First-principles data

GGA-PBEsol run on ScRuP in P-62m finished: density = 6.718 g/cm³, mean distance to the nearest neighbour = 2.509 Å, lattice constant a = 6.488 Å, lattice constant c = 3.600 Å, mean distance from the Ru site to its 12 nearest neighbours = 2.732 Å
GGA-PBE run on Pb2ZrSnO6 in P4/mmm, No. 123 finished: density = 8.335 g/cm³, mean distance to the nearest neighbour = 2.242 Å, lattice constant a = 5.859 Å, lattice constant c = 4.181 Å, mean distance from the Sn site to its 6 nearest neighbours = 2.069 Å
DFT-LDA run on Ti3Ir3GeSi2 in P-62m, No. 189 finished: density = 10.97 g/cm³, mean distance to the nearest neighbour = 2.471 Å, lattice constant a = 6.225 Å, lattice constant c = 3.828 Å, mean distance from the Ir site to its 12 nearest neighbours = 2.729 Å
GGA-PBE run on LiAgGa2Si2 in P-3m1, No. 164, at 3 GPa finished: density = 5.114 g/cm³, change in volume = -6.049 %
GGA-PBEsol run on hcp Mg in P63/mmc finished: density = 1.796 g/cm³, mean distance to the nearest neighbour = 3.161 Å, lattice constant a = 3.174 Å, lattice constant c = 5.150 Å, mean distance from the Mg site to its 12 nearest neighbours = 3.167 Å [observed: density = 1.74 g/cm³ (hex), a = 3.21, c = 5.21 Å (cph)]
GGA-PBE run on bcc indium finished: density = 6.834 g/cm³, mean distance to the nearest neighbour = 3.309 Å, lattice constant a = 3.821 Å, mean distance from the In site to its 8 nearest neighbours = 3.309 Å [observed: In (distorted ccp, I4/mmm): density = 7.31 g/cm³]
GGA-PBEsol run on Ga5PAs3Sb in R3m finished: density = 5.180 g/cm³, mean distance to the nearest neighbour = 2.439 Å, lattice constant a = 4.037 Å, lattice constant c = 49.48 Å, mean distance from the Ga site to its 4 nearest neighbours = 2.474 Å
rev-vdW-DF2 run on Ge2SbBiTe5 in P3m1, No. 156 finished: density = 6.702 g/cm³, mean distance to the nearest neighbour = 3.017 Å, lattice constant a = 4.302 Å, lattice constant c = 17.22 Å, mean distance from the Bi site to its 6 nearest neighbours = 3.166 Å
GGA-PBE run on beta-tin silicon finished: density = 3.025 g/cm³, mean distance to the nearest neighbour = 2.493 Å, lattice constant a = 4.803 Å, lattice constant c = 2.673 Å, shortest distance from Si to another atom = 2.493 Å [observed: Si (diamond type, Fd-3m): density = 2.33 g/cm³]
GGA-PBEsol run on Sn2WO5 in C2/m, No. 12 finished: density = 6.322 g/cm³, mean distance to the nearest neighbour = 1.956 Å, lattice constant a = 14.25 Å, lattice constant b = 5.656 Å, lattice constant c = 7.212 Å, β of the conventional cell = 115.0 °
GGA-PBEsol run on HfNbO4 in I4_1/a, No. 88 finished: density = 8.660 g/cm³, mean distance to the nearest neighbour = 2.003 Å, lattice constant a = 5.023 Å, lattice constant c = 10.20 Å, shortest distance from Nb to another atom = 1.979 Å
GGA-PBEsol run on tin dioxide (SnO2) in C2/c, No. 15 finished: density = 5.186 g/cm³, mean distance to the nearest neighbour = 1.972 Å, lattice constant a = 9.769 Å, lattice constant b = 5.526 Å, lattice constant c = 7.298 Å, β of the conventional cell = 101.5 ° [observed: SnO2 (cassiterite, P42/mnm): density = 7.02 g/cm³ (mean value for mineral)]
GGA-PBE run on BaSrHf2O6 in P4/mmm, No. 123 finished: density = 7.787 g/cm³, mean distance to the nearest neighbour = 2.247 Å, lattice constant a = 4.166 Å, lattice constant c = 8.331 Å, mean distance from the Sr site to its 12 nearest neighbours = 2.922 Å
GGA-PBEsol run on Ti3GeO8 in C2 finished: density = 2.036 g/cm³, mean distance to the nearest neighbour = 1.776 Å, lattice constant a = 8.249 Å, lattice constant b = 8.250 Å, lattice constant c = 8.249 Å, β of the conventional cell = 90.01 °
GGA-PBE run on BaPbSn2O6 in P4/nbm, No. 125 finished: density = 7.830 g/cm³, mean distance to the nearest neighbour = 2.218 Å, lattice constant a = 5.852 Å, lattice constant c = 8.397 Å
rev-vdW-DF2 run on germanium monosulfide (GeS) in P6_3mc, No. 186 finished: density = 3.446 g/cm³, mean distance to the nearest neighbour = 2.473 Å, lattice constant a = 4.583 Å, lattice constant c = 5.547 Å, shortest distance from Ge to another atom = 2.473 Å [observed: GeS (amorphous): density = 3.31 g/cm³]